Computed values

When the gas-phase dissociative electron attachment e⁻ + GeMeBr3 → GeBr3⁻ + CH3 is calculated with CCSD(T)//ωB97X-D3(BJ) (remark: not checked against measurements), the thermodynamic threshold (T = 0 K) is -0.61 eV. We ran CCSD(T)//ωB97X-D3(BJ) on the gas-phase DEA reaction SbO₂Cl + e⁻ → SbOCl + O⁻ (remark: not checked against measurements) and found that its thermodynamic threshold (T = 0 K) is 0.90 eV. When the gas-phase dissociative ionization e⁻ + Mo(SiMe3)F5 → MoF5 + SiMe3⁺ + 2 e⁻ is calculated with r²SCAN-D4//ωB97X-D3(BJ) (remark: not checked against measurements; the neutral has a lower form), the thermodynamic threshold (T = 0 K) is 7.82 eV. When the gas-phase dissociative ionization e⁻ + SnCl3(OtBu) → SnCl2(OtBu) + Cl⁺ + 2 e⁻ is calculated with B2GP-PLYP-D3(BJ)//ωB97X-D3(BJ) (remark: not checked against measurements), the thermodynamic threshold (T = 0 K) is 16.44 eV. When the gas-phase dissociative electron attachment e⁻ + NiPr2 → NiPr + iPr⁻ (parent molecule: diisopropylaminyl radical) is calculated with B2GP-PLYP-D3(BJ)//ωB97X-D3(BJ) (remark: not checked against measurements), the thermodynamic threshold (T = 0 K) is 3.35 eV. When the gas-phase dissociative electron attachment e⁻ + FeH2(CO)2 → FeH(CO)2⁻ + H is calculated with PBE0-D3(BJ)//ωB97X-D3(BJ) (remark: not checked against measurements), the thermodynamic threshold (T = 0 K) is 0.75 eV. We ran PBE0-D3(BJ)//ωB97X-D3(BJ) on the gas-phase EI fragmentation pathway PO(OH)₂ + e⁻ → [PO(OH)]⁺ + OH + 2e⁻ (remark: not checked against measurements) and found that its thermodynamic threshold (T = 0 K) is 13.29 eV. When the gas-phase dissociative ionization e⁻ + AuCl(N2) → Au(N2)⁺ (rearranged) + Cl + 2 e⁻ is calculated with ωB97M-V//ωB97X-D3(BJ) (remark: not checked against measurements), the thermodynamic threshold (T = 0 K) is 11.96 eV. We ran r²SCAN-D4//ωB97X-D3(BJ) on the gas-phase dissociative electron attachment e⁻ + RuCpMe(CO)2 → RuCpMe(CO)⁻ + CO (remark: not checked against measurements) and found that its thermodynamic threshold (T = 0 K) is 0.96 eV. When the dissociative attachment of a free electron to ClCN (gas phase, products CCl⁻ and N) (parent molecule: cyanogen chloride) is calculated with CCSD(T)//ωB97X-D3(BJ) (remark: not checked against measurements), the thermodynamic threshold (T = 0 K) is 6.62 eV. We ran CCSD(T)//ωB97X-D3(BJ) on dissociative electron ionisation of an isolated Si(O)H molecule giving neutral SiH, O⁺ and 2 outgoing electrons (remark: not checked against measurements) and found that its thermodynamic threshold (T = 0 K) is 19.46 eV. We ran PBE0-D3(BJ)//ωB97X-D3(BJ) on the gas-phase dissociative ionization e⁻ + AlMe3(thf) → AlMe3⁺ + THF + 2 e⁻ (thf: tetrahydrofuran) (remark: not checked against measurements) and found that its thermodynamic threshold (T = 0 K) is 9.67 eV. We ran CCSD(T)//ωB97X-D3(BJ) on the neutral Cl loss channel in DEA to gaseous BCl₃(NH₃) leaving BCl₂(NH₃)⁻ as a loosely bound complex (remark: not checked against measurements) and found that its thermodynamic threshold (T = 0 K) is 4.38 eV. When the gas-phase ion-pair formation e⁻ + SiH2(NMe2)2 → SiH(NMe2)2⁺ + H⁻ + e⁻ is calculated with r²SCAN-D4//ωB97X-D3(BJ) (remark: not checked against measurements), the thermodynamic threshold (T = 0 K) is 8.55 eV. We ran B2GP-PLYP-D3(BJ)//ωB97X-D3(BJ) on the gas-phase dissociative ionization e⁻ + ZnCl2(AsH3) → ZnCl(AsH3) + Cl⁺ + 2 e⁻ (remark: not checked against measurements) and found that its thermodynamic threshold (T = 0 K) is 17.35 eV. We ran ωB97M-V//ωB97X-D3(BJ) on the dissociative attachment of a free electron to ZrH₂Cl₂ (gas phase, products ZrHCl₂⁻ and H) (remark: not checked against measurements; a ground state's spin is unsure) and found that its thermodynamic threshold (T = 0 K) is 1.69 eV. We ran CCSD(T)//ωB97X-D3(BJ) on the dipolar dissociation (DD) channel e⁻ + ClCO → Cl⁻ + [CO]⁺ + e⁻ (gas phase) (remark: not checked against measurements) and found that its thermodynamic threshold (T = 0 K) is 10.69 eV. When the gas-phase dissociative ionization e⁻ + SnMeI3 → SnMeI2⁺ + I + 2 e⁻ is calculated with r²SCAN-D4//ωB97X-D3(BJ) (remark: not checked against measurements), the thermodynamic threshold (T = 0 K) is 9.78 eV. We ran r²SCAN-D4//ωB97X-D3(BJ) on the gas-phase DEA reaction LaBr₂ + e⁻ → LaBr + Br⁻ (remark: not checked against measurements; a ground state's spin is unsure) and found that its thermodynamic threshold (T = 0 K) is 1.27 eV. When the gas-phase dissociative ionization e⁻ + AlMe2(CH2SiMe3) → AlMe(CH2SiMe3) + CH3⁺ + 2 e⁻ is calculated with PBE0-D3(BJ)//ωB97X-D3(BJ) (remark: not checked against measurements), the thermodynamic threshold (T = 0 K) is 13.38 eV. We ran ωB97M-V//ωB97X-D3(BJ) on the gas-phase dissociative electron attachment e⁻ + Ta(O)Me3 → Ta(O)Me2 + CH3⁻ (remark: not checked against measurements) and found that its thermodynamic threshold (T = 0 K) is 3.47 eV. We ran ωB97M-V//ωB97X-D3(BJ) on e + GeH₂(AsH₃) → H + GeH(AsH₃)+ + 2e (dissociative ionization, gas phase) (remark: not checked against measurements) and found that its thermodynamic threshold (T = 0 K) is 9.59 eV. When the dissociative attachment of a free electron to BrF₅ (gas phase, products BrF₄⁻ and F) is calculated with B2GP-PLYP-D3(BJ)//ωB97X-D3(BJ) (remark: not checked against measurements), the thermodynamic threshold (T = 0 K) is -3.15 eV. When the gas-phase dissociative ionization e⁻ + ZnMe(NCO) → Zn(NCO) + CH3⁺ + 2 e⁻ is calculated with PBE0-D3(BJ)//ωB97X-D3(BJ) (remark: not checked against measurements), the thermodynamic threshold (T = 0 K) is 13.23 eV.